Computed values

compound  space group  functional  result
Rb₂LiYSb₂  Ibam, orthorhombic  r2SCAN+rVV10 shifted to the HSE06 gap  refractive index in the long-wavelength limit 2.54; high-frequency dielectric constant ε∞ 6.46; n(589 nm) 3.26; birefringence in the long-wavelength limit 0.200; 589 nm birefringence 0.878; direct absorption onset at α = 1 μm⁻¹ 2.12 eV
Sr3GeI8  C222  r2SCAN+rVV10  energy above the hull (EAH) 47 meV per atom; atomisation energy per atom 3.28 eV/atom; D_calc 4.18 g cm⁻³; formation energy per atom including spin-orbit coupling -1.471 eV/atom
Mg₆In₂N  Fm-3m, cubic  DFT (r2SCAN)  bulk modulus B0 55 GPa
Sc₄AsSe₃  Cmmm, orthorhombic  DFT (r2SCAN)  shear modulus G 50.6 GPa; tensile modulus 127 GPa; Poisson's coefficient ν 0.25; D_calc 4.98 g cm⁻³; bulk modulus (K) 86.3 GPa; universal anisotropic index 0.94
TlTe  I4/mcm, tetragonal  r2SCAN+rVV10  ε″ (interband, 3 eV) 15; ε″ (interband, 5 eV) 7.2
Zr₂TaAl  Pmmm, orthorhombic  DFT (r2SCAN)  Zr-site Vzz 0.92 ×10²¹ V/m²; quadrupole asymmetry parameter for zirconium 0.71; absolute value of eQV_zz/h at the zirconium nucleus 3.93 MHz; highest nuclear quadrupole resonance frequency of zirconium 1.09 MHz; Ta-site Vzz -17.8 ×10²¹ V/m²; quadrupole asymmetry parameter for tantalum 0.54
HfP₂O₆Cl₂  P-3m1, trigonal  r2SCAN+rVV10  me* (DOS) 2.6 m₀; 300 K effective density of conduction-band states NC 1.1e+20 cm^-3; energy difference between the first and second conduction bands 0.50 eV; effective mass of a hole (m*h) 7.7 m₀; density-of-states mass md* for holes 14 m₀; effective DOS Nv (T = 300 K) 1.3e+21 cm^-3
Tl3Ni2CoF9  P-3m1  r2SCAN+U  average spin moment per Ni atom including induced moments 2 Bohr magnetons; average spin moment per Co atom including induced moments 3 Bohr magnetons
Am₄Cm₆O₁₉  Cm, monoclinic  DFT (r2SCAN)  net magnetisation 58 μB per formula unit; saturation magnetisation μ_0M_s 1.69 T; degree of spin polarisation at the Fermi energy 100 %
Li2PtH6  Fm-3m  DFT (r2SCAN)  single-crystal elastic constant C11 63.1 GPa; single-crystal elastic constant C12 18.2 GPa; single-crystal elastic constant C44 27.6 GPa
CaPd₂Zn₂  I4/mmm, tetragonal  DFT (r2SCAN)  E_f -0.56 eV/atom
SrCuZnAl  R3m  DFT (r2SCAN)  Sr-site Vzz -5.86 ×10²¹ V/m²; quadrupole asymmetry parameter for strontium 0.00; absolute value of eQV_zz/h at the strontium nucleus 43.2 MHz; highest nuclear quadrupole resonance frequency of strontium 7.20 MHz; Cu-site Vzz 4.10 ×10²¹ V/m²; quadrupole asymmetry parameter for copper 0.00